Computed values

[r2SCAN meta-GGA] perovskite InSmO3 (remark: 4f moments left out): magnetization M = 0.00 Bohr magnetons per atom